First-principles data

| Crystal | Symmetry | System | Theory | Remark | Result |
|---|---|---|---|---|---|
| SrRh3Cd2 | P6/mmm | - | DFT (r2SCAN) | - | magnetic moment 0.00 Bohr magnetons per atom |
| BaO6Ru2 | P-31m | transition: Néel | r2SCAN fit to orders | - | T_N^MF (total-energy mapping) 1099 K; Curie–Weiss temperature ΘCW from exchange parameters fitted to magnetic orderings -1264 K; spin-wave bandwidth (total-energy mapping method) 201 meV; magnon velocity vm by energy-mapping analysis 68.3 km s⁻¹ |
| Heusler AlMn2V | - | - | DFT (PBEsol) | - | modulus of elasticity in shear 110 GPa; modulus of elasticity 280 GPa |
| Ho3Pd4Ge4 | Immm | - | DFT (r2SCAN) | 4f moments left out | magnetic moment 0.00 Bohr magnetons per atom |
| Mg2N3Nb | Cmcm | - | DD-r2SCANH with spin-orbit coupling | - | calculated energy band gap 2.99 eV |
| AgO6Re2 | P4/mmm | - | DFT (r2SCAN) | - | density ρ 8.67 g/cm³; E_compound − E_competing phases 113 meV atom⁻¹; crystal binding energy relative to isolated atoms 5.34 eV per atom; DOS(EF) 0.22 per eV per atom |
| Cs2PdBr6 | P-3m1 | - | optB86b-vdW | - | V/N 33.0 Å³/atom |
| C15 CaPd2 | Fd-3m | - | DFT (PBE) | - | density ρ 7.25 g/cm³; E_compound − E_competing phases -105 meV atom⁻¹; crystal binding energy relative to isolated atoms 3.81 eV per atom; DOS(EF) 0.66 per eV per atom |
| Fe2Mn2N(101) | P4/mmm | - | DFT (r2SCAN) | - | surface energy per unit area 2.21 J/m2 |
| AsBr3O | Pnma | - | r2SCAN+D4 | - | E_f -0.50 eV per atom |
| SmNiAs | P63/mmc | - | DFT (PBE) | - | density ρ 8.17 g/cm³; E_compound − E_competing phases -20 meV atom⁻¹; DOS(EF) 0.46 per eV per atom |
| RbZn2(BO3)F2 | R32 | - | r2SCAN+rVV10 | - | E_f -2.38 eV per atom |
| BaPtTe2 | Cmcm | - | r2SCAN+rVV10 | - | E_f -1.05 eV per atom |
| IO3 | C2/m | - | hybrid DFT (HSE06) | - | calculated direct gap Eg^dir 3.37 eV |
| CaS2Sn | P4/nmm | - | hybrid DFT (HSE06) | - | calculated direct gap Eg^dir 0.78 eV |
| BiBr2CuSe | Cmcm | no spin | HSE06+D3 | - | V/N 23.8 Å³/atom |
| H2ILaS2 | P21/m | - | hybrid DFT (HSE06) | - | calculated energy band gap 3.40 eV |
| Cl4HgN2Ti2 | C2/c | - | r2SCAN+rVV10 | - | density ρ 4.19 g/cm³; E_compound − E_competing phases 40 meV atom⁻¹; crystal binding energy relative to isolated atoms 4.34 eV per atom |
| B15Ta2Zr2 | P-6m2 | - | DFT (r2SCAN) | - | density ρ 7.10 g/cm³; E_compound − E_competing phases 141 meV atom⁻¹; crystal binding energy relative to isolated atoms 6.75 eV per atom; DOS(EF) 0.16 per eV per atom |
| AgO6UV | P21/c | - | r2SCAN+U | - | E_f -2.38 eV per atom |
| Ba2InS3Br | Ama2 | - | r2SCAN+rVV10 | - | calculated energy band gap 2.82 eV |
| HKS | P21/m | - | r2SCANh | - | V/N 23.1 Å³/atom |
| CTlYb3 | Pm-3m | - | DFT (r2SCAN) | - | magnetic moment 0.42 Bohr magnetons per atom |
| Cu2La2Tl | Cmmm | - | DFT (PBE) | - | V/N 25.1 Å³/atom |
| YZrBO5 | C2/c | - | DFT (PBE) | - | calculated direct gap Eg^dir 3.71 eV |
| Cs2Se3Th | C2/m | - | r2SCAN+rVV10 | - | magnetic moment 0.00 Bohr magnetons per atom |
| MnO6RuSr2 | I4/m | - | DFT (r2SCAN) | - | V/N 11.8 Å³/atom |
| ScSi3 | Pm-3m | - | DFT (PBE) | - | density ρ 3.43 g/cm³; E_compound − E_competing phases 215 meV atom⁻¹; crystal binding energy relative to isolated atoms 4.65 eV per atom; DOS(EF) 0.57 per eV per atom |
| O5Ra3Si | P-43m | - | DFT (r2SCAN) | - | E_f -2.94 eV per atom |
| C2I3O2Os | P1 | - | r2SCAN+D3 | - | density ρ 4.61 g/cm³ |
| Ba2BiH | Pnma | - | hybrid DFT (HSE06) | - | calculated energy band gap 1.48 eV |
| AlO2Tl | R32 | - | DFT (r2SCAN) | - | E_f -2.33 eV per atom |